crystal & space group & system & functional & result \\
\hline
SrSnTeO₆ & P312 & at 300 kelvin & r²SCAN & lattice thermal conductivity κL 8.1 W/m-K; lattice contribution to thermal conductivity in the isotopically pure limit 8.2 W/m-K; κph with boundary scattering for 100 nm grains 5.3 W/m-K; lattice contribution to the thermal diffusivity 3.8 mm²/s; heat capacity at constant volume (Cv) 2.12 MJ/(m³ K); anharmonic linewidth/frequency (heat-capacity-weighted, %) 1.0 \\
Ho₃Au₃Sb₄ & I4̄3d & at 300 kelvin & r²SCAN & lattice thermal conductivity κL 1.2 W/m-K; lattice contribution to thermal conductivity in the isotopically pure limit 1.3 W/m-K; κph with boundary scattering for 100 nm grains 0.82 W/m-K; lattice contribution to the thermal diffusivity 0.74 mm²/s; heat capacity at constant volume (Cv) 1.69 MJ/(m³ K); anharmonic linewidth/frequency (heat-capacity-weighted, %) 1.7 \\
Li3VO4·6H2O & R3 & at 300 K & r²SCAN & κL along a 3.0 W/m-K; κL along b 3.0 W/m-K; c-axis lattice thermal conductivity 2.9 W/m-K \\
Al₂SeS₂ & C2/m & at 300 kelvin & r²SCAN+rVV10 & κL along a 0.50 W/m-K; κL along b 9.0 W/m-K; c-axis lattice thermal conductivity 3.8 W/m-K \\